Simulation summary

MgCdTa2Cu8 (space group P-4m2) / r2SCAN / D_calc 10.22 g/cm³ / average nearest-neighbor distance 2.555 Å / average distance d_avg from Mg to the 16 nearest atoms 2.877 Å / average distance d_avg from Cd to the 16 nearest atoms 2.901 Å
ZrSn3S7Se (space group Pm), neutral S vacancy defect (VS) (site 6 of 7), relative to the pure elements, supercell of 36 atoms / PET-OMat-S+D3(BJ) (machine-learned potential) / defect formation energy 1.9 eV
(001) Ge5Si surface (space group P21), H-passivated thin film, t = 11.8 Å / PBEsol / calculated band gap 0.9 eV
La2Pt4ZnGa3 (space group P-4m2), neutral Pt vacancy defect (VPt) (site 3 of 3), 30-site supercell / HSE06 / near-Fermi-level density of states (DOS, window half-width ≈ 0.4 eV) 0.522 states/eV per atom
NbMoN2 (space group Pmma) / r2SCAN+SOC / near-Fermi-level density of states (DOS, window half-width ≈ 0.4 eV) 0.416 states/eV per atom
copper(II) tetracyanoborate (space group C2/m), two-dimensional crystal, 1-layer-thick film / r2SCAN+D3(BJ) / maximum local spin moment 0.754 μB
(110) cadmium orthostannate surface (space group Pbam), 9.7 Å thick film / r2SCAN / CBM depth below vacuum 4.8 eV
CaPt7Sb2P2 (space group I4/mmm), neutral Sb-on-Pt antisite (SbPt) (6-fold site), relative to the pure elements, supercell of 24 atoms / HSE06 (remark: doubtful: it includes the strain energy of another functional's geometry) / defect formation energy 2.2 eV
(010) Au2Al surface (space group Cmc21), 4.4 Å thick film / HISS / near-Fermi-level density of states (DOS, window half-width ≈ 0.2 eV) 0.252 states/eV per atom
thallium nickelate (space group Pnma) / HISS / net spin moment 0.2 Bohr magnetons per atom
(100) TaRuO4 surface (space group I41md), 10.2 Å thick film / HSE06 (remark: doubtful: it includes the strain energy of another functional's geometry) / surface energy 1.2 J m⁻²
SrFeB (space group P4/nmm), (100) surface, 5.5 Å film / optB88-vdW (remark: doubtful: it includes the strain energy of another functional's geometry) / surface energy 1.5 J m⁻²
NbTeBr3 (space group P2/c), neutral Te vacancy defect (VTe), relative to the pure elements, supercell of 40 atoms / rVV10 / defect formation energy 0.7 eV
stannite-type CZGS, Ir substituting for Cu (IrCu), substitution level 1/8 / r2SCAN (remark: doubtful: the moment doesn't fit the electron count, so bands are partly filled on this k-mesh) / total spin moment per cell 1.113 μB / maximum local spin moment 0.505 μB
CuAg2TaSSe3 (space group Cm) / r2SCAN / m_h* (harmonic average over directions) 0.914 m₀ / polycrystalline shear modulus in the Voigt-Reuss-Hill approximation 13.59 GPa / Young's modulus (Voigt–Reuss–Hill average) 34.82 GPa / excess enthalpy over a mechanical mixture of R3m Ag3TaSSe3 and R3m Cu3TaSSe3 -8.479 meV atom⁻¹ / isotropic Poisson ratio (VRH) 0.281 / isotropic aggregate V_P 2.812 km s⁻¹
Ta6W5Al (space group C2/m), Zr substituting for W (ZrW) (site 3 of 3), substitution level 1/10 / PET-OMat-S (machine-learned potential) / substitution energy E_sub 0.9 eV